DFT results

At the HSE06 level, the Mn interstitial (Mn_i) in hexagonal MoSi2 shows a shortest Mn–Si bond length, q = -1 of 2.07 Å and a shortest Mn–Si bond length, q = -2 of 2.04 Å.